Computed values

Mo-Cr-Rh-Pt compound Mo3CrRh11Pt in No. 38 / r2SCAN / bulk modulus K 277 GPa
Mg-Ga-Bi compound MgGaBi in No. 156 / r2SCAN+rVV10 / bulk modulus K 45 GPa
V-Pd-Cu compound V4Pd5Cu in No. 83 / r2SCAN / bulk modulus K 162 GPa
Y2Si3O3N4 melilite / r2SCAN / bulk modulus K 171 GPa